GeSi3 [P-4m2], at 3 GPa
functional: PET-MAD-S 1.6 (machine-learned potential)
average κL at room temperature: 92.26 W/m·K
in-plane (⊥ c) lattice thermal conductivity at room temperature: 98.10 W/m·K
lattice thermal conductivity parallel to c (300 K): 80.57 W/m·K
Tr(κL)/3 at room temperature with zero isotopic mass variance: 103.1 W/m·K
observed: Si0.75Ge0.25 (alloy, amorphous): thermal conductivity = 0.76 W/(m K) (298 K, cross-plane, sputtered film)

SrPt2Al [R-3m]
functional: MS-PBEl
remark: doubtful: it includes the strain energy of another functional's geometry
ΔEf: -0.88 eV/atom

HfRh2Pd [P4/mmm]
functional: WC
DOS near EF (about ±0.2 eV): 0.883 states/eV per atom
average vF: 3.838 10⁵ m/s

Ni6Cu2C [Fm-3m]
functional: DFT (LDA)
ΔEf: -0.01 eV/atom

La2ZnCd [Pmm2]
functional: DFT-PBEsol
volume per atom: 26.0 Å^3/atom

IrSb [P63/mmc]
functional: MS1
ΔEf: -0.22 eV/atom

La2FeZnO6 [R-3], at 5 GPa
functional: DFT-r2SCAN
net spin moment: 0.40 μB/atom

Mn2CoAl [F-43m], +3% biaxial strain in the (110) plane
functional: DFT-HSE06
ΔE vs. the undeformed cell: 13.36 meV/atom
mean in-plane stress (negative in compression): 5.748 GPa

Sn7GeAs8Se8 [P2]
functional: r2SCAN+D3(BJ)
remark: doubtful
electron band mass: 0.43 mₑ

Cu2MgSiTe4 [I-42m]
functional: SCAN
hole conductivity effective mass (directional harmonic mean): 0.237 mₑ

CuSiS3 [C2/m]
functional: DFT (LDA)
net spin moment: 0.00 μB/atom

Cu3Ag [Cmmm]
functional: DFT (LDA)
min. optical phonon freq. at Γ (imag. as negative): 66.39 1/cm